{"formula": "diamond cubic Si", "sg": "Fd-3m", "case": "C on Si's site next to N on Si's site, charge 0, spin 1/2, about C3v symmetry, nucleus: Si with 4 Si at 2.35 to 2.36 Å, 6.14 Å from the atom with the most spin, mean of 3 alike", "xc": "HSE06", "remark": "sensitive to the k-mesh", "spin-up minus spin-down electron count in the atom's Voronoi cell [electrons]": 0.006, "s-projected spin magnetization within the atom's PAW sphere [electrons]": 0.001, "N_p↑ − N_p↓ in the atom's PAW sphere [electrons]": 0.003}
{"formula": "quartz (SiO2)", "sg": "P3221, no. 154", "case": "vanadium at the Si position, charge 0, spin 1/2, about C2 symmetry, nucleus: Si with 4 O at 1.61 to 1.62 Å, 3.14 Å from the atom with the most spin, mean of 2 alike", "xc": "r2SCAN on HSE06 geometries", "spin-up minus spin-down electron count in the atom's Voronoi cell [electrons]": 0.004}
{"formula": "monoclinic HfO2", "sg": "P21/c", "case": "interstitial Hf, charge -1, spin 1/2, about C1 symmetry, nucleus: Hf with 6 O at 2.11 to 2.50 Å and 3 Hf at 2.61 to 2.84 Å, part of the defect and with the most spin", "xc": "PBEsol on HSE06 geometries", "spin-up minus spin-down electron count in the atom's Voronoi cell [electrons]": 0.210}
{"formula": "zinc-blende GaAs", "sg": "F-43m", "case": "O on As's site, charge 0, spin 1/2, about C3v symmetry, nucleus: As with 4 Ga at 2.45 to 2.46 Å, 10.08 Å from the atom with the most spin, mean of 3 alike", "xc": "HSE06", "remark": "this charge is never the stable one", "spin-up minus spin-down electron count in the atom's Voronoi cell [electrons]": 0.002}
{"formula": "zinc-blende SiGe", "sg": "F-43m", "case": "Cu on Si's site, an ordered alloy, charge -2, spin 1/2, about Cs symmetry, nucleus: Ge with 4 Si at 2.40 to 2.41 Å, 3.99 Å from the atom with the most spin, mean of 2 alike", "xc": "r2SCAN on HSE06 geometries", "spin-up minus spin-down electron count in the atom's Voronoi cell [electrons]": 0.025}
{"formula": "wurtzite GaN", "sg": "P63mc", "case": "Fe on Ga's site, charge 0, spin 5/2, about C3v symmetry, nucleus: Ga with 4 N at 1.94 to 1.95 Å, 3.19 Å from the atom with the most spin, mean of 6 alike", "xc": "PBEsol on HSE06 geometries", "spin-up minus spin-down electron count in the atom's Voronoi cell [electrons]": 0.014}
{"formula": "4H-SiC", "case": "point defect Mn_Si, 4H polytype, charge 0, spin 3/2, on the hexagonal site of Si, about C3v symmetry, nucleus: Si with 4 C at 1.85 to 1.89 Å, 3.09 Å from the atom with the most spin, mean of 3 alike", "xc": "PBEsol on HSE06 geometries", "remark": "may be spin-contaminated", "spin-up minus spin-down electron count in the atom's Voronoi cell [electrons]": 0.017}
{"formula": "Si2N2O", "sg": "Cmc21", "case": "Sn on Si's site, charge -1, spin 1/2, about C1 symmetry, nucleus: Si with 1 O at 1.64 Å and 3 N at 1.66 to 1.72 Å, 3.09 Å from the atom with the most spin", "xc": "HSE06", "remark": "this charge is never the stable one", "spin-up minus spin-down electron count in the atom's Voronoi cell [electrons]": 0.006, "s-projected spin magnetization within the atom's PAW sphere [electrons]": -0.001, "N_p↑ − N_p↓ in the atom's PAW sphere [electrons]": 0.001, "d-projected spin magnetization within the atom's PAW sphere [electrons]": 0.003}
{"formula": "HfZrO4", "sg": "Pc, no. 7", "case": "point defect Fe_Hf, polar orthorhombic phase, Hf and Zr in alternate (001) planes, charge -1, spin 5/2, about C1 symmetry, nucleus: Hf with 7 O at 2.03 to 2.30 Å, 3.71 Å from the atom with the most spin", "xc": "r2SCAN on HSE06 geometries", "spin-up minus spin-down electron count in the atom's Voronoi cell [electrons]": 0.005}
{"formula": "diamond-cubic Ge", "sg": "Fd-3m, no. 227", "case": "point defect N_Ge, at the measured lattice, charge 0, spin 1/2, about C3v symmetry, nucleus: Ge with 4 Ge at 2.45 to 2.47 Å, 6.35 Å from the atom with the most spin, mean of 6 alike", "xc": "PBEsol on HSE06 geometries", "remark": "probably depends on the cell's size; sensitive to the k-mesh", "spin-up minus spin-down electron count in the atom's Voronoi cell [electrons]": 0.010}